Measurements on SrS (Fm-3m) find a zone-centre TO phonon of 185 cm⁻¹. Within revPBE, rocksalt strontium sulfide is found to have a TO phonon at Γ of 162 cm⁻¹.
Within RPBE, Bi2Mo2O9 (P21/c) (remark: the highest polar mode's) is found to have a TO phonon at Γ of 915 cm⁻¹.